Calculated properties

r2SCAN meta-GGA predicts that an O atom (bonded to 1 In and 2 Zn; 2.43 Å from the defect) at interstitial H (charge -1; as a hydroxyl; nearest metals Zn at 2.5 Å, Zn at 2.5 Å, Zn at 2.7 Å, Zn at 3.2 Å and Zn at 3.6 Å) in low-density non-crystalline InGaZnO4 (mass density 5.53 g/cm³) (remark: such values missed their lab check; a learned potential made the glass; it may ionize in a larger cell; metals trap two of the electrons, and in HSE06 such forms are almost never as stable as charge +1; includes a lasting rearrangement of the glass) has a ¹⁷O C_Q of 5.00 MHz and a η_Q of 0.76.